SevenNet-l3i5 (machine-learned potential) predicts that KNaLiAlH₆ [F4̄3m, No. 216] has a shear modulus (Hill average) of 18.16 GPa, a Young's modulus (Hill average) of 46.90 GPa, a highest zone-centre vibration of the computed cell of 1594 cm⁻¹, a Poisson's ratio (Hill average) of 0.291, a longitudinal speed of sound in a polycrystal of 6.345 km/s and a transverse speed of sound in a polycrystal of 3.444 km/s.
r2SCAN predicts that Mg₄GaSn [P4/mmm, No. 123] has a formation energy of -0.17 eV per atom.
LDA gives In2Ga4PSb5 [P3m1] a volume of 28.0 Å³ per atom.
r2SCAN predicts that BaAgGaSn₂ [I4̄m2, No. 119] has a volume of 27.3 Å³ per atom.
r2SCAN predicts that TaRh₂ [Cmcm, No. 63] (-3.6% biaxial strain in (010), no Poisson relaxation) has a density of states within about 0.2 eV of the Fermi level of 0.597 states/eV per atom, an energy relative to the unstrained cell of 80.80 meV/atom and a mean in-plane stress, positive in tension of -26.25 GPa.
HSE06 gives Fe₅In [P3̄m1, No. 164] a calculated band gap of 0.00 eV.
PBEsol gives TiWInC [P6₃mc, No. 186] a lowest optical phonon at the zone centre (negative if imaginary) of 61.59 cm⁻¹, a resistivity from phonons at 300 K (in the basal plane) of 19.70 μΩ cm, a resistivity from phonons at 300 K (along c) of 34.58 μΩ cm, an electron-phonon coupling constant λ of 0.296 and an electrons' mean free path at 300 K of 7.284 nm.
r2SCAN predicts that BaCu₂O₂ [I4₁/amd, No. 141] (shear strain of +2.25% between the [001] and [100] directions) has a mean distance to the nearest neighbour of 1.986 Å, a shortest distance from O to its first shell of neighbours of 1.823 Å and a longest distance from O to its first shell of neighbours of 1.828 Å.
r2SCAN predicts that Cd₄Hg₂Se₂TeS₃ [C2, No. 5] (2 GPa) has a volume of 27.3 Å³ per atom.
PBEsol predicts that Mn2OsC6As6 [P-31m] has a density of states within about 0.4 eV of the Fermi level of 0.351 states/eV per atom, a spin polarisation near the Fermi level of -0.85 % and a largest spin moment on one atom of 3.917 μB.
PBEsol gives ordered Mg₀.₅Cd₀.₅S₀.₅Te₀.₅ [R3m, No. 160] ((0001) plane strained biaxially by +1%) a calculated band gap of 0.80 eV.
r2SCAN predicts that Sc₂SiS [R3̄m, No. 166] has a volume of 19.2 Å³ per atom.
PBEsol predicts that LuNbO₄ [P2₁/c, No. 14] has a formation energy of -3.12 eV per atom.
PET-OMat-S (machine-learned potential) predicts that TiNiAl₂ [P4/mmm, No. 123] has a volume of 14.0 Å³ per atom.
rVV10 gives GeSb₂S₄ [R3̄m, No. 166] a calculated smallest direct gap of 0.448 eV.
PET-OMat-S (machine-learned potential) predicts that TiCu [Pmma, No. 51] (remark: doubtful: it relaxed to a cell whose proportions differ from the given one's by over 8%; without LO-TO splitting) has a highest zone-center phonon of 257 cm⁻¹.